DFT results

Formula & Symmetry & Case & Method & Remark & Result & experimental value \\
\hline
Sr3Sc2O5Te & P4/mmm, no. 123 & - & DFT (LDA) & - & effective mass of electrons 0.45 m_e & - \\
calcium fluoroberyllate & I4_1/a, no. 88 & - & DFT (PBEsol) & - & average volume per atom 10.8 Å³/atom & - \\
KBa2PO & P4/mmm, no. 123 & - & DFT (PBEsol) & - & lowest zone-center optical phonon frequency (negative if imaginary) -49.19 cm⁻¹ & - \\
cubic perovskite barium metaplumbate & - & - & rev-vdW-DF2 & - & maximum phonon frequency at Γ (simulation cell) 676.8 cm⁻¹ & - \\
K2TlCl3 & Immm, no. 71 & +0.5% (100) biaxial strain & hybrid DFT (HSE06) & - & calculated lowest direct bandgap 4.949 eV; elastic strain energy 0.158 meV atom⁻¹; average in-plane normal stress (+ tensile, − compressive) 0.153 GPa & - \\
CuAu-ordered GaAlAs2 & - & at 4 gigapascals & DFT (PBEsol) & without LO-TO splitting & highest-frequency Γ mode without LO–TO splitting 388 cm⁻¹ & - \\
KNaLi2Se2 & P4mm, no. 99 & - & TASK & - & effective mass of electrons 0.37 m_e & - \\
ReSeTe & P3m1, no. 156 & - & DFT (LDA) & - & density of states within about 0.2 eV of the Fermi energy 0.780 states/eV per atom; average Fermi velocity 3.503 10⁵ m/s & - \\
Ca4Sn2Se7S & Pm, no. 6 & - & DFT (r2SCAN) & - & E_form -1.49 eV atom⁻¹ & - \\
Li4AgAu3Se4 & C2/m & on the lattice of Li4AgAu3S4 & hybrid DFT (HSE06) & - & calculated lowest direct bandgap 1.922 eV & - \\
Ga2B4As3Sb3 & P3m1, no. 156 & +2% (0001) biaxial strain & DFT (r2SCAN) & - & lattice parameter a 3.829 angstrom; cell length c 18.44 angstrom; crystal density 5.480 g/cm3; average nearest-neighbor distance ⟨d_NN⟩ 2.241 angstrom; minimum first-shell distance around B 2.068 angstrom; longest B bond length in the first coordination shell 2.331 angstrom & - \\
bismuthinite (bismuth sulfide) & Pnma, no. 62 & uniaxial strain ε = -1.6% along [001] & DD-RSH-CAM+SOC & - & calculated E_g 1.41 eV & unstrained Bi2S3 (Pnma): band gap 1.28 eV \\
K2RhO2F & P-3m1 & - & DFT (PBEsol) & without LO-TO splitting & highest-frequency Γ mode without LO–TO splitting 503 cm⁻¹ & - \\
Sc2SbS & C2/m & - & LDA (VWN) & - & density of states within about 0.4 eV of the Fermi energy 0.484 states/eV per atom & - \\
SrMgGe & Pnma, no. 62 & - & hybrid DFT (HSE06) & - & calculated E_g 0.38 eV & - \\
NbAu2 & Cmcm, no. 63 & - & DFT (PBEsol) & - & lowest zone-center optical phonon frequency (negative if imaginary) 68.61 cm⁻¹; electron-phonon mass enhancement parameter λ 0.488; electronic mean free path at room temperature 3.847 nm & - \\